First-principles data

compound	case	method	remark	result
pyrrole adsorbed on amorphous SiO2 with 2.1 OSiMe3 and 2.1 OH per nm²	intact molecule, surface coverage 0.69 nm^-2	RPBE-D3//r2SCAN+rVV10	not checked against measurements; distant slab atoms move, so it may depend on the cell's size; one small patch, and a learned potential made the glass; the surface is metastable, as it has a lower form	adsorption energy, defined as E(adsorbate/surface) − E(surface) − E(free adsorbate) -0.54 eV
H2Se on fluorinated m-HfO2(-111), surface F density 18.3 × 10¹⁴ cm⁻²	intact molecule, surface coverage 0.76 nm^-2	r2SCAN+rVV10 in VASP	not checked against measurements; the surface is metastable, as it has a lower form; a bond of the surface opens	adsorption energy, defined as E(adsorbate/surface) − E(surface) − E(free adsorbate) -0.65 eV
CH3NH2/Ru(10-11) adsorption system	-	rev-vdW-DF2	this method missed its lab check	energy of adsorption (negative = exothermic) -1.42 eV; energy of formation from CH4(g), NH3(g) and H2(g) -0.39 eV
β-Si3N4(10-10) surface bearing 4.5 NH2 and 4.5 NH per nm², with adsorbed HF	intact molecule, surface coverage 0.76 nm^-2	ωB97M-V//r2SCAN+rVV10	not checked against measurements	adsorption energy, defined as E(adsorbate/surface) − E(surface) − E(free adsorbate) -0.73 eV
(benzene)(1,3-cyclohexadiene)ruthenium adsorbed on Si(100)-(2×1), with one H on each dimer atom	intact molecule, surface coverage 0.85 nm^-2	HSE06-D3//r2SCAN+rVV10	not checked against measurements	adsorption energy, defined as E(adsorbate/surface) − E(surface) − E(free adsorbate) -0.71 eV
ZrCp2Me2 adsorbed on hydroxylated α-Al2O3(0001), with 15.3 bridging OH per nm²	intact molecule, surface coverage 0.73 nm^-2	rev-vdW-DF2//r2SCAN+rVV10	not checked against measurements	adsorption energy, defined as E(adsorbate/surface) − E(surface) − E(free adsorbate) -0.75 eV
NH adsorbed on bare NiAl(110)	coverage 1.08 per nm², intact	rev-vdW-DF2	the same calculation in r2SCAN+rVV10 missed its lab check	adsorption energy, defined as E(adsorbate/surface) − E(surface) − E(free adsorbate) -4.89 eV
HfCl4/HfSi(210) adsorption system (Si-terminated surface, crystal axes chosen so that b < c < a)	-	rev-vdW-DF2	this method missed its lab check	energy of adsorption (negative = exothermic) -2.69 eV; E_form (ref. Hf(s), HCl(g), H2(g)) -8.25 eV